Q: What does PET-MAD-S 1.6 (machine-learned potential) give for Na2CaHfTe4 (P2/m, monoclinic) (remark: without LO-TO splitting)?
A: The maximum zone-center phonon frequency (no LO-TO splitting) is 212 cm-1.

Task: estimate the rVV10 result for ZrHf2Se4Te2 (P3m1, trigonal) (remark: without LO-TO splitting).
Answer: maximum zone-center phonon frequency (no LO-TO splitting) 233 cm-1